DFT results

1. GaF₃(01-12) (5-fold-coordinated site), ligand transfer F* + SiCl4 → Cl* + SiFCl3, which hands Cl to a top Ga atom (originally bonded to 5 F; already with 2 Cl in place of as many F), 2.01 nm² surface cell: ωB97M-V//r2SCAN+rVV10 (remark: not checked against measurements; other bonds change too) reaction energy (from the separated reactants to the adsorbed products, before desorption) -1.07 eV
2. single Ir adatom at a B-type step on Ir(111) with Co in every other edge site: r2SCAN+rVV10 (remark: the adatom is metastable, as it's lower once it enters or rearranges the surface; the added element's arrangement is assumed) energy at the step's foot relative to the terrace -0.931 eV
3. amorphous 1:2:1 indium-gallium-zinc oxide, Zn atom (bonded to 4 O; 2.90 Å from the defect) at interstitial H (charge +1; as a hydroxyl; nearest metals Zn at 2.4 Å, Ga at 2.5 Å, In at 2.7 Å, Zn at 2.8 Å and Zn at 2.9 Å): HSE06 on r2SCAN geometries (remark: such values missed their lab check; a learned potential made the glass) quadrupole coupling C_Q of ⁶⁷Zn -25.3 MHz
4. isolated slab with 6 metal-atom layers built from bulk antipolar Pbca Hf₀.₅Zr₀.₅O₂ in the (100) orientation, indexing cell: 10.0 × 5.2 × 5.1 Å, cation order: alternating Hf/Zr planes, H₂O coverage: 1 per 27 Å² cell on each face: one-shot HSE06 on r2SCAN+rVV10 orbitals and geometries (remark: the same calculation in r2SCAN+rVV10 missed its lab check; the bare film is only metastable) energy change from the bare film (per H2O taken up, negative if favorable) -1.732 eV